First-principles data

Q: What does r2SCAN+rVV10 shifted to the HSE06 gap give for SnCdMg2Cl8 (space group P2/m, monoclinic)?
A: The direct absorption edge (α = 1 μm⁻¹) is 4.28 eV, the theoretical absorption threshold measured from the band-gap energy is 0.54 eV, the direct absorption edge (α = 10 μm⁻¹) is 4.29 eV, the α at 589 nm (direct transitions only) is 0.00 per μm and the theoretical maximum power conversion efficiency of a 0.5 μm thick solar cell from direct absorption is 0.0 %.